DFT results

compound & space group & case & functional & resistivity at 300 K [μΩ cm] \\
\hline
BaYAu2 & P4/mmm & - & DFT (r2SCAN) & 31.1 \\
SnAlMg2 & I4/mmm & - & DFT (r2SCAN) & 7.5 \\
Ru2NiAl3 & Cmmm & on the lattice of Ru2PtAl3 & DFT (PBEsol) & 5.9 \\
Sn2Sc6O & Fm-3m & - & DFT (PBEsol) & 85.3 \\
L10 PdPt & - & - & DFT (PBEsol) & 7.9 \\
AlCuNi2 & Pmmm & - & DFT (PBEsol) & 5.1 \\
Zr2AgIn & Pmmm & - & DFT (r2SCAN) & 23.2 \\
Pd3AgCu2 & P-3m1 & - & DFT (r2SCAN) & 3.2 \\
MgAu2ZnAl & P3m1 & - & DFT (PBEsol) & 8.0 \\
GaTiLu & P4/nmm & - & DFT (r2SCAN) & 75.5 \\
MoZr5Si4 & P4/m & - & DFT (PBEsol) & 18.5 \\
NbTiGe & Ima2 & - & DFT (PBEsol) & 32.8 \\
AlZn4Pt2Si & P-6m2 & - & DFT (PBEsol) & 11.0 \\
NbWMoC3 & Cm & - & DFT (r2SCAN) & 28.9 \\
Nb2Ta2CN3 & Pm & - & DFT (PBEsol) & 19.7 \\
CuNiSr2 & Amm2 & - & DFT (r2SCAN) & 17.6 \\
Pd2LaMg & R-3m & - & DFT (PBEsol) & 18.7 \\
Sn2Ru2LaY & P4mm & - & DFT (r2SCAN) & 60.0 \\
PtCu2Al & Pmm2 & - & DFT (PBEsol) & 6.9 \\
CaAl2SiSn & P3m1 & - & DFT (r2SCAN) & 68.0 \\
ZrHf3C4 & Pmmm & - & DFT (r2SCAN) & 15.0 \\
Zn3Al & Cmmm & - & DFT (r2SCAN) & 4.9 \\
Zr3N2 & R-3c & - & DFT (r2SCAN) & 44.4 \\
Ti6O & P-31m & - & DFT (PBEsol) & 62.2 \\